DFT results

With PBE, we obtain for CuCo2AlO4 (C2/m) (-1% biaxial strain in the (001) plane) a volume of 10.2 Å³/atom.
With rigid-ion Morse (force field), we obtain for BaSrTi2O6 (P4/mmm, #123) (+1.6% [001] uniaxial strain) a volume of 12.5 Å³/atom.